Calculated properties

α-cristobalite SiO2(101) with 4.9 single silanols per nm², reaction O-WF5* + iPrOH → O-WF4(OiPr)* + HF (co-reactant's ligand exchange; following O-H* + WF6 → O-WF5* + HF; the grafted W is bonded to one O of the surface), 1.63 nm² cell | r²SCAN+rVV10 | saddle-point distance R(H···F) of the bond formed in the reaction: 1.04 angstrom | saddle-point distance R(W···O) of the bond formed in the reaction: 1.97 angstrom | TS bond length of the scissile O-H bond: 1.34 angstrom | TS bond length of the scissile W-F bond: 2.26 angstrom | lower limit of the transition-state imaginary vibrational frequency: 283 cm-1